First-principles data

Calculations on Ti$_2$Nb$_2$MoC$_5$ [#166] with MACE-MPA-0 (machine-learned potential) yield a formation energy of -0.54 eV/atom.
Calculations on ordered Ge$_{0.5}$Si$_{0.5}$O$_2$ [#109] with LDA yield a formation energy of -2.61 eV/atom.
Calculations on monoclinic LaTaO$_4$ [#14] with SevenNet-0 (machine-learned potential) yield a formation energy of -3.30 eV/atom.
Calculations on Ta2Cr3CN4 [P3m1] with r2SCAN (remark: doubtful: it includes the strain energy of another functional's geometry) yield a formation energy of -0.56 eV/atom.
Calculations on Fe$_5$Cu$_4$Pt [#123] with PBEsol yield a formation energy of 0.11 eV/atom.
With LDA, we obtain for WSeTe [#187] (remark: doubtful: it includes the strain energy of another functional's geometry) a formation energy of -0.33 eV/atom.
With SCAN, we obtain for AuAlAsCl [R3m] a formation energy of -0.52 eV/atom.
Calculations on Au$_3$Ag$_3$Sn$_2$ [#187] with MACE-MPA-0 (machine-learned potential) yield a formation energy of -0.06 eV/atom.
With PET-OMat-S (machine-learned potential), we obtain for Fe$_4$Co$_3$Pt [#229] a formation energy of -0.03 eV/atom.
With PBE, we obtain for RuAgO3 [Fd-3m] (remark: doubtful: it includes the strain energy of another functional's geometry) a formation energy of -0.57 eV/atom.
Calculations on stannite Cu2ZnSiTe4 [I-42m] with PBE (remark: doubtful: it includes the strain energy of another functional's geometry) yield a formation energy of -0.18 eV/atom.
Calculations on LiLu$_4$AlS$_8$ [#216] with PET-OMat-S (machine-learned potential) yield a formation energy of -1.81 eV/atom.